hybrid DFT (HSE06) run on ilmenite-type zinc metagermanate in R-3 finished: magnetic moment per atom = 0.00 μ_B/atom
DFT (r2SCAN) run on MnO6Ta3 in Immm finished: site magnetic moment (max.) = 4.26 μB, volume magnetization μ0M = 0.00 T, absolute DOS spin polarization at EF = 0.00 %, lowest energy among non-FM spin configurations, referenced to FM = -11 meV per magnetic atom